First-principles data

second intermediate in the aqueous cleavage of the Si-O bond of Si(OH)3-OAl(OH)2(H2O) (a cluster model of a silicate of Al) by water (helped by H3PO4), 3 further explicit waters, etchant at 1 mol/L, associative path; at this point: adduct
functional: B3LYP-D4/C-PCM
Si–O distance to the leaving group: 1.841 angstrom